We ran r²SCAN on Mg on Si's site next to P on C's site in 4H-SiC (P63mc) (4H polytype, charge +2, C3v symmetry) (remark: the ground state's spin is unsure) and found that its average Mg–C bond length over 3 bonds to the defect Mg is 2.087 angstrom and its total magnetic moment (spin contribution) is 3 μB.
We ran r²SCAN on Co on the Ru sublattice at the Σ9 (221)[1-10] symmetric tilt GB of CsCl-ordered RuAl (Ru-site substitution at the loosest site, GB area per solute 0.80 nm²) (remark: not checked against measurements) and found that its solute segregation energy, referenced to a substitutional site in bulk RuAl (negative values favour segregation) is 0.39 eV.
We ran rev-vdW-DF2 on a bilayer of MoSSe (Se-Mo-S from the bottom) on MoSSe (S-Mo-Se from the bottom) sliding from AbA BcB to AbA CaC stacking (at -4% biaxial strain, sites lettered from the bottom, anions in capitals) (remark: not checked against measurements; sensitive to the choice of valence shells) and found that its layer-layer binding energy is 23.05 meV/Å², its sliding activation barrier Ea is 12.30 meV per unit cell, its sliding energy barrier per unit area is 1.479 meV/Å² and its maximum interlayer shear stress is 417 MPa.
We ran r2SCAN+rVV10 on the etch step (*N)SiF3 + HF(g) + H2O(g) → *NH + H2O(g) + SiF4(g) (HF breaking the last Si-N back bond, with H2O as the proton's relay; once the site has reacted with 2 HF; the site also has a dative bond) on β-Si3N4 (0001) slab with 6.0 surface NH2 and 6.0 surface NH per square nanometer (A = 1.50 nm² per surface cell) (remark: not checked against measurements; the reference surface relaxed to a lower form) and found that its ΔE (separated reactants → separated products) is -0.58 eV, its reaction energy before product desorption, relative to the separated reactants is -2.07 eV and its total desorption energy of both volatile products is 1.49 eV.
When Ce-substituted Pbca ZrO2 (antipolar orthorhombic), Ce/(all cations) = 12.5% (lattice-matched to the polar phase's (111) plane under 0% biaxial strain, own minimum-energy orientation, cation disorder from a single Zr28Ce4O64 SQS) is calculated with HSE06 on r2SCAN+rVV10 geometries (remark: not checked against measurements), the calculated Eg (counting any defect levels) is 3.95 eV.
We ran rev-vdW-DF2 on Pb-for-N substitution in a suspended h-BN monolayer and found that its stable charge state at midgap Fermi level is 0.00 e.
We ran B3LYP-D4/C-PCM on the second transition state in the aqueous cleavage of the Si-H bond of SiH(SiH3)(OH)-H (a cluster model of silicon) by OH⁻ (3 further explicit waters, etchant at 1 mol/L, associative path; at this point: Si-H breaks) and found that its Si-H bond distance (bond to the leaving group) is 2.116 angstrom and its absolute value of the imaginary frequency is 262 cm^-1.
We ran HSE on substitutional carbon (C_O) with additional hydrogen near the a-HfO2/a-InGa3Zn2O8 heterointerface (6.8 Å deep in a-InGa3Zn2O8, measured from interface 2) (remark: one site in one model; one charge is only metastable; includes a wider rearrangement of the stack; an unsure charge correction; its depth differs with its charge; this method missed its lab check) and found that its +5/+4 CTL referenced to the VBM of amorphous InGa3Zn2O8 is 3.96 eV.
When a K_Si center in orthorhombic silicon carbodiimide nitride (Aea2, #41) is calculated with r²SCAN (remark: the spin is unsure), the unpaired electron count at charge +3 is 0.0, the unpaired electron count at charge +1 is 2, the unpaired electron count at charge -1 is 2, the unpaired electron count at charge -2 is 1, the unpaired electron count at charge -3 is 0.0 and the on-site magnetic moment of K in the +1 charge state, integrated over the PAW sphere is 0.00 μB.
We ran RPBE//r2SCAN+rVV10 on the reaction PbCl2* → Pb vacancy + PbCl2(g) at a top Pb atom (originally bonded to 7 F) on β-PbF2(111) surface (A = 1.35 nm² per surface cell) (remark: not checked against measurements; may include a rearrangement of the surface; the vacancy's form may be peculiar to r2SCAN+rVV10) and found that its E_des(etch product) is 1.67 eV.
When a Si dangling bond (backed by three Si) near the interface of HfSiO4 on Si(001) (0.6 Å into the Si from interface 1, the upper (001) face of Si against HfSiO4, total charge 0, reaction: Si• + HF → Si-F + H) is calculated with LC-ωPBE (remark: one path at one site in one model; not checked against measurements), the reaction energy at infinite separation of reactants and products is 0.30 eV.
When the band of the N-H stretch of weakly hydrogen-bonded NH bonded to Ga and Si (one mode per cell) at the reacting site after the step N-H* + SiMe3(NMe2) → N-SiMe3* + HNMe2 on GaN(10-10), with one NH2 on each top Ga and one H on each top N (1.0 nm² cell) is calculated with GGA-PBEsol (remark: not checked against measurements; another conformer than in r2SCAN+rVV10; the product may have lower forms; rough, from few k-points), the absolute IR intensity A per cell (E ∥ surface, both directions summed) is 24 km/mol.